Computed values

M-phase (P21/c) HfO₂ (110) film with 7 layers of metal ions and vacuum on both sides, uncovered surfaces
functional: one-shot HSE06 on r2SCAN+rVV10 orbitals and geometries
remark: this method missed its lab check; the k-mesh can miss a band edge
ionisation energy (from the bulk band edge, face with the higher vacuum level): 7.00 eV
ionisation energy (from the bulk band edge, face with the lower vacuum level): 6.95 eV

vacuum-separated ZrO₂ (111) slab containing 5 cation planes and constructed from the non-centrosymmetric orthorhombic structure (space group Pca2_1), P ∥ c, 4 HF(ads) per face, 46 Å² cell
functional: one-shot HSE06 on r2SCAN+rVV10 orbitals and geometries
remark: not checked against measurements; some molecules are loosely bound and turn easily; sensitive to the arrangement of H; the k-mesh can miss a band edge
ionisation energy (polarization's positive face): 6.90 eV
ionisation energy (polarization's negative face): 9.17 eV
electron affinity (polarization's positive face): 2.05 eV
electron affinity (polarization's negative face): 4.31 eV
calculated band gap (counting any surface states): 4.8 eV

M-phase (P21/c) Hf₀.₅Zr₀.₅O₂ (1̄01) film with 8 layers of metal ions and vacuum on both sides, alternating Hf and Zr planes, in-plane lattice parameters relaxed, as-cut areas used, clean surfaces
functional: HSE06 on r2SCAN+rVV10 geometries
remark: not checked against measurements; the k-mesh can miss a band edge
ionisation energy (mean of both faces): 7.61 eV
electron affinity (mean of both faces): 1.86 eV
calculated band gap (counting any surface states): 5.8 eV

a free-standing (112) film of 6 cation layers cut from anatase (I41/amd) TiO2, at +2% biaxial strain, bare
functional: HSE06 on r2SCAN+rVV10 geometries
remark: this method missed its lab check; the k-mesh can miss a band edge
ionisation energy (from the bulk band edge, mean of both faces): 8.91 eV

vacuum-separated HfO₂ (001) slab containing 6 cation planes and constructed from the non-centrosymmetric orthorhombic structure (space group Pca2_1), polar axis c, 1×2 cell, with 2 × (OH⁻ added on the positive face and H⁺ added on the negative face), doped with 1 Si for Hf per 52 Å² cell, dopants in the middle layers
functional: r2SCAN+rVV10
remark: not checked against measurements; sensitive to the arrangement of H; the k-mesh can miss a band edge
ionisation energy (polarization's positive face): 7.01 eV
ionisation energy (polarization's negative face): 4.90 eV
electron affinity (polarization's positive face): 3.85 eV
electron affinity (polarization's negative face): 1.74 eV
calculated band gap (counting any surface states): 3.2 eV